{"compound": "Sc2Te3", "space_group": "Fddd", "system": "(100) surface, 8.1 Å film", "method": "LDA", "remark": "doubtful: it includes the strain energy of another functional's geometry", "E_surf [J/m2]": 0.78}
{"compound": "orthorhombic Hf6Fe5Ni(001) surface", "space_group": "Immm", "system": "film thickness 13.2 Å", "method": "SevenNet-0 (machine-learned potential)", "E_surf [J/m2]": 2.13}
{"compound": "tetragonal SrMgPdSi2(100) surface", "space_group": "I-4m2", "system": "film thickness 4.2 Å", "method": "r²SCAN+rVV10", "E_surf [J/m2]": 1.10}
{"compound": "orthorhombic NbPdSi(110) surface", "space_group": "Pnma", "system": "film thickness 9.7 Å", "method": "optB88-vdW", "remark": "doubtful: it includes the strain energy of another functional's geometry", "E_surf [J/m2]": 2.34}
{"compound": "hexagonal Ca3RhGa3Ge2(10-10) surface", "space_group": "P-62m", "system": "film thickness 11.9 Å", "method": "PET-OMAD-S (machine-learned potential)", "E_surf [J/m2]": 0.91}
{"compound": "orthorhombic MgZnSe2(100) surface", "space_group": "Pmn2_1", "system": "film thickness 4.1 Å", "method": "r²SCAN+D3(BJ)", "remark": "doubtful: it includes the strain energy of another functional's geometry", "E_surf [J/m2]": 0.50}
{"compound": "orthorhombic Ta5Pt(100) surface", "space_group": "Cmmm", "system": "film thickness 10.0 Å", "method": "MACE-MPA-0 (machine-learned potential)", "E_surf [J/m2]": 2.62}
{"compound": "rhombohedral CaCoNi2Ga4(11-20) surface", "space_group": "R-3m", "system": "film thickness 8.0 Å", "method": "HSE", "remark": "doubtful: it includes the strain energy of another functional's geometry", "E_surf [J/m2]": 1.24}
{"compound": "tetragonal Cd2Zn3S4Se(100) surface", "space_group": "I-4m2", "system": "film thickness 5.9 Å", "method": "GGA-PBEsol", "E_surf [J/m2]": 0.49}
{"compound": "CaMgYZn", "space_group": "F-43m", "system": "(110) surface, 10.4 Å film", "method": "LDA", "remark": "doubtful: it includes the strain energy of another functional's geometry", "E_surf [J/m2]": 0.88}
{"compound": "orthorhombic CaPb4S5(100) surface", "space_group": "Immm", "system": "film thickness 8.3 Å", "method": "LDA", "remark": "doubtful: it includes the strain energy of another functional's geometry", "E_surf [J/m2]": 0.56}
{"compound": "tetragonal Pb4SSe2Te(110) surface", "space_group": "P4/mmm", "system": "film thickness 9.2 Å", "method": "r²SCAN", "E_surf [J/m2]": 0.21}
{"compound": "orthorhombic Mg3LaY2Ir3(010) surface", "space_group": "Amm2", "system": "film thickness 18.8 Å", "method": "PET-OMat-S (machine-learned potential)", "E_surf [J/m2]": 1.11}
{"compound": "monoclinic MgCu2SiSe3Te(010) surface", "space_group": "Cm", "system": "film thickness 16.3 Å", "method": "PET-OMat-S (machine-learned potential)", "E_surf [J/m2]": 0.43}
{"compound": "HNiOCl", "space_group": "P63mc", "system": "(11-20) surface, 8.3 Å film", "method": "GGA-PBEsol", "E_surf [J/m2]": 0.46}
{"compound": "monoclinic Zr2Mo3Ge4(100) surface", "space_group": "P2_1/c", "system": "film thickness 12.8 Å", "method": "GGA-PBEsol", "E_surf [J/m2]": 1.82}
{"compound": "cubic Cs2WBr6(111) surface", "space_group": "Fm-3m", "system": "film thickness 12.2 Å", "method": "GGA-PBEsol", "E_surf [J/m2]": 0.08}
{"compound": "trigonal Ti2AgCu3(11-20) surface", "space_group": "P3m1", "system": "film thickness 6.7 Å", "method": "vdW-DF2", "remark": "doubtful: it includes the strain energy of another functional's geometry", "E_surf [J/m2]": 0.94}
{"compound": "orthorhombic ZrNi5B2(100) surface", "space_group": "Immm", "system": "film thickness 5.1 Å", "method": "GGA-PBEsol", "E_surf [J/m2]": 2.78}
{"compound": "Ta4Rh5", "space_group": "I4/mmm", "system": "(100) surface, 4.2 Å film", "method": "r²SCAN+SOC", "remark": "doubtful: it includes the strain energy of another functional's geometry", "E_surf [J/m2]": 2.89}
{"compound": "tetragonal Ta3Nb5(110) surface", "space_group": "P4/mmm", "system": "film thickness 11.6 Å", "method": "r²SCAN", "E_surf [J/m2]": 2.34}
{"compound": "AgCu2AuSn2", "space_group": "Cmcm", "system": "(010) surface, 6.3 Å film", "method": "PET-OMat-S (machine-learned potential)", "E_surf [J/m2]": 0.49}
{"compound": "tetragonal Au4GaSnSb2(100) surface", "space_group": "I4/mmm", "system": "film thickness 5.6 Å", "method": "HISS", "remark": "doubtful: it includes the strain energy of another functional's geometry", "E_surf [J/m2]": 0.45}
{"compound": "orthorhombic MnPt3Cu(001) surface", "space_group": "Cmcm", "system": "film thickness 7.7 Å", "method": "HSE12s", "remark": "not the ground state; doubtful: it includes the strain energy of another functional's geometry", "E_surf [J/m2]": 1.78}